First-principles data

crystal, symmetry, case, theory, remark, result
InGaZnO4 (indium gallium zinc oxide), P2/m, "nearest-neighbor Mg(Zn)–Vac(O) pair, with its cations ordered, on the O site with 3 In + 1 Zn neighbours at a mean 2.12 Å, net spin 1 μB at charge +1 and 0 μB at charge 0, in a metastable form at charge 0", DD-r²SCAN, one charge is never the lowest (negative U); the pair isn't bound at some charges; such values missed their lab check, "vertical photoionization energy for electron emission from charge state 0 1.90 eV; vertical luminescence energy for valence-band hole capture, initial defect charge 0 2.18 eV; vertical absorption energy for exciting a valence band electron to the defect at charge +1 4.07 eV"
amorphous SiO2 surface with an OH density of 4.1 nm⁻², -, "reaction O-[C3H9Si]* + HfCl4 → O-HfCl3* + [C3H9Si]Cl at a full inhibitor layer of (dimethylamino)trimethylsilane (bound by SiMe3(NMe2) + H* → SiC3H9* + C2H7N; 2.8 per nm²), less one molecule per cell,, 1.45 nm² cell", optB88-vdW//r²SCAN+rVV10, not checked against measurements; one patch of a glass that a learned potential made; the slab has a lower form, "ETS relative to the separated reactants 0.62 eV; surface reaction barrier starting from the adsorbed state 1.57 eV; reaction energy with the products still adsorbed, referenced to the separated reactants -0.75 eV; reaction energy from the separated reactants to the separated products -0.08 eV"
elemental silicon-I, -, "nearest-neighbor Zn(Si)–Zn(Si) pair, charge 0, spin 1, about D3d symmetry, nucleus: Si with 4 Si at 2.35 to 2.36 Å, 3.8 Å from the atom with the most spin, mean of 12 alike", DD-PBE0 on HSE06 geometries, the ground state is unsure; probably depends on the cell's size, net spin within the atom's Voronoi cell 0.018 electrons
noncentrosymmetric orthorhombic Pca2₁ polymorph of HfO2, -, "(101) film at -1% biaxial strain, uniform polarization reversal through the tetragonal structure", r²SCAN+rVV10, this method missed its lab check; real films switch at far lower fields, "Ec,int from the path's maximum slope, forward direction 18.7 MV/cm; homogeneous-switching coercive field from the path's steepest slope, backward 19.0 MV/cm"
"(2×2)-O/Ru(0001) (0.25 ML, hcp hollow)", -, "C atom (bonded to 3 H and Al; one of 2 alike) of intact adsorbed AlMe2Cl, coverage 0.99 per nm²", r²SCAN ΔSCF on r²SCAN+rVV10 geometries, "its lab check passed, but had no case like this", C 1s core-electron binding energy (CEBE) from EF on a scale anchored to one measured line 282.78 eV